Formula	Symmetry	System	Method	Remark	Electron affinity [eV]
MoS5SeW2	Cm	2D sheet, number of layers: 2	r2SCAN+D3(BJ)	doubtful	3.90
InGaP2	P3m1	(11-20) surface, 8.0 Å film	HSE06	-	3.42